{"formula": "Fe3AlB", "sg": "Pm-3m", "xc": "DFT (PBEsol)", "average volume per atom [Å³/atom]": 10.8}